Crystal; Space group; Case; Method; Remark; Result; experimental value
YScN2; C2/m; -; DFT-PBEsol; -; bulk modulus 187 GPa; -
LaAu2Si2; I4/mmm; -; WC; -; density of states within about 0.4 eV of the Fermi level 0.282 states/eV per atom; -
Sn2GeSi5; Pmm2; neutral H interstitial, 32-atom cell; DFT-PBEsol; -; largest shift of a host atom 0.611 Å; -
LiScS2; P-6m2; (11-20) surface, 4.3 Å film; DFT-PBE; -; electron affinity 3.49 eV; -
tetragonal SrBaF4 (100) surface; P4/nmm; t_film = 8.4 Å; DFT-PBE; -; calculated band gap 5.55 eV; -
indium phosphide (InP); -; (110)-oriented surface, t_film = 10.5 Å; WC; doubtful: it includes the strain energy of another functional's geometry; surface energy 0.67 J/m2; surface energy 0.86 J/m² (single crystal, (110) face, indentation bend fracture)
rock-salt yttrium nitride (001) surface; Fm-3m; t_film = 7.4 Å; PW91; -; ionization energy 3.19 eV; -
rhombohedral Ni3Ir (11-20) surface; R-3m; t_film = 7.8 Å; optB88-vdW; doubtful: it includes the strain energy of another functional's geometry; surface energy 2.68 J/m2; -